Calculated properties

Calculations on a (100) slab of NiRhSb2Te2 [P21] with RPBE yield a ΔE_C (RPBE) of 4.18 eV. Calculations on a (001) slab of iron antimonide (FeSb2) [Pnnm] with RPBE yield a ΔE_C (RPBE) of 3.28 eV, a ΔE_O (RPBE) of 0.25 eV and a carbon adsorption energy minus oxygen adsorption energy calculated with the RPBE functional of 3.03 eV. With RPBE, we obtain for a (001) slab of samarium nickel antimonide (SmNiSb2) [P4/nmm] a ΔE_C (RPBE) of 3.79 eV, a CH3 adsorption energy (RPBE) of 0.86 eV and a RPBE adsorption energy of C relative to that of CH3 of 2.93 eV. With RPBE, we obtain for a (001) slab of intermetallic Pt2InSn [Pmmn] a ΔE_C (RPBE) of 4.41 eV, a CH3 adsorption energy (RPBE) of 0.87 eV and a RPBE adsorption energy of C relative to that of CH3 of 3.54 eV. With RPBE, we obtain for the (10-12) surface of Nd2CuAgPb2 [P3m1] (remark: relaxed again to a volume 9% larger than its try's) a ΔE_C (RPBE) of 2.53 eV. Calculations on the (100) surface of PdAsSe [Pca21] with RPBE yield a ΔE_C (RPBE) of 4.04 eV. Calculations on a (0001) slab of intermetallic GdIrSn [P-62m] with RPBE yield a ΔE_C (RPBE) of 2.21 eV. With RPBE, we obtain for a (010) slab of intermetallic Mg3IrPd2 [Cmmm] a ΔE_C (RPBE) of 3.50 eV, a CH3 adsorption energy (RPBE) of 0.98 eV and a RPBE adsorption energy of C relative to that of CH3 of 2.53 eV.